Ge3LaRh (Fmm2), +1.2% biaxial strain in the (110) plane, indexed on the ordered cell
functional: GGA-PBEsol
a: 6.160 Å
b: 6.295 Å
unit cell dimension c: 10.14 Å

rhombohedral BiFeO3 (R3c), Co_{Fe}, sublattice concentration 1/6
functional: r²SCAN
a: 5.567 Å
unit cell dimension c: 13.83 Å
doped-site bond distance d_avg, averaged over the 6 nearest neighbours: 2.030 Å
volumetric strain based on volume per atom: -0.659 %